CH$_{3}$CH$_{2}$OH/Ru(0001) precovered with tmm at a density of 2.9 nm⁻², 1.02 nm² cell, tmm: trimethylenemethane; rev-vdW-DF2; length of the longest C-H bond within the adsorbed species 1.11 Å; C–C bond distance in the adsorbate 1.52 Å; intra-adsorbate C–O bond length 1.44 Å; intra-adsorbate O–H bond length 0.97 Å